Calculated properties

tetragonal magnesium cadmium zinc telluride Mg2CdZn2Te5 (I-4m2, #119) | r2SCAN+rVV10 | electrons per atom (filled shells, Te 5p) 5.2 | band centre from the valence band top (filled shells, Te 5p) -1.98 eV
K2ZnPu3O12 (P-1) | r2SCAN+U | electrons per atom (filled shells, K 3p) 6.0 | band centre from the valence band top (filled shells, K 3p) -12.58 eV | electrons per atom (filled shells, Zn 3d) 9.9 | band centre from the valence band top (filled shells, Zn 3d) -4.92 eV | electrons per atom (filled shells, Pu 6d) 1.6 | band centre from the valence band top (filled shells, Pu 6d) -3.58 eV
monoclinic La6IrPt5 intermetallic (C2/m, #12) | r²SCAN | electrons per atom (filled shells, Pt 5d) 9.0 | band centre from the Fermi level (filled shells, Pt 5d) -3.29 eV
rhombohedral Y8C3NSe4 (R-3m, #166) | r²SCAN | electrons per atom (filled shells, Se 4p) 4.7 | band centre from the Fermi level (filled shells, Se 4p) -4.17 eV